compound, case, theory, remark, result
a free-standing (001) film of 7 cation layers cut from tetragonal (P42/nmc) HfO2, "indexed on a 3.6 × 3.6 × 5.2 Å cell, bare", r2SCAN+rVV10, not checked against measurements; the k-mesh can miss a band edge, ionisation potential averaged over the two faces 7.68 eV; mean electron affinity of the two faces 3.47 eV; calculated energy band gap (counting any surface states) 4.21 eV
a free-standing (100) film of 5 cation layers cut from polar orthorhombic (Pca21) ZrO2, "polar axis c, bare", HSE06 on r2SCAN+rVV10 geometries, this method missed its lab check; it may have no barrier to the lower form; only metastable; the k-mesh can miss a band edge, ionisation energy from the bulk band edge (mean of both faces) 8.52 eV